First-principles data

Formula & Space group & Case & Functional & Result \\
\hline
SrPdCu$_4$ & P$\bar{6}$m2 & - & PBEsol & calculated band gap 0.00 eV \\
Li2O & Fm-3m & -3% biaxial strain in the (110) plane & PBEsol & energy relative to the unstrained cell 10.54 meV/atom; mean in-plane stress, positive in tension -6.662 GPa \\